Computed values

At the r²SCAN level, the recoil ejection of Mo from the surface of clean Mo(100) + 2.5 N/nm² (Mo kicked along the outward surface normal, bonded to the surface by 9 Mo-Mo and 2 Mo-N bonds, 0.47 Å beneath the topmost atom, 0.79 nm² supercell, T = 0 K) shows a mean Mo-Mo anchoring bond length, pre-kick of 2.90 angstrom, an average Mo-N bond length to the surface before the kick of 2.27 angstrom, a net atomic charge from Bader analysis of the Mo atom about to be kicked of 0.43 e, an average QTAIM charge of the Mo atoms directly bonded to it before the impulse of 0.17 e and an average QTAIM charge of the N atoms directly bonded to it before the impulse of -1.32 e.